First-principles data

Task: estimate the DFT-PBEsol result for Ba2BiH2 (space group I4/mmm, No. 139).
Answer: bulk elastic modulus 31 GPa